Computed values

We ran optB88-vdW on α-gallia (under biaxial strain of +3% in the (10-10) plane) and found that its calculated minimum direct energy gap is 1.852 eV. When unstrained Ga2O3 (α (corundum), R-3c) is measured, the smallest direct gap is 5.3 eV.
When RhNaF6 (space group R-3) ((0001) biaxial strain, ε_∥ = -2.4%, ε_⊥ = 0) is calculated with GGA-PBEsol, the lowest optical phonon frequency at Γ (imaginary shown as negative) is 70.71 cm^-1.
When AlB2N3 (space group P3m1) is calculated with r²SCAN, the calculated minimum direct energy gap is 4.885 eV.
We ran HSE on Ga2InAl2As5 (space group Cm) (under biaxial strain of -1.2% in the (010) plane) (remark: without LO-TO splitting) and found that its highest phonon wavenumber at q = 0 (without LO–TO splitting) is 372 cm^-1.